DFT results

TiMoH (#8), (100) biaxial strain, ε = -0.8% by PBE → volume 11 Å³ per atom
CsBiRe2O8 (P-3m1) by PET-OMAD-S (machine-learned potential) → volume 22 Å³ per atom
K2WAuF6 (#225) by PBEsol → volume 24 Å³ per atom
Nb2Mo2SSe7 (P3m1), +1% biaxial strain in the (0001) plane by PBE+D3(BJ) → volume 20 Å³ per atom
K2CaH2Br2 (#123) by SevenNet-0+D3(BJ) (machine-learned potential) → volume 28 Å³ per atom
CdIn2SnO6 (#187) by r2SCAN → volume 14 Å³ per atom
TiWCN (#143), at p = 2.5 GPa by PBE → volume 11 Å³ per atom
ScZnTlC2 (#115), at p = 15 GPa by LDA → volume 14 Å³ per atom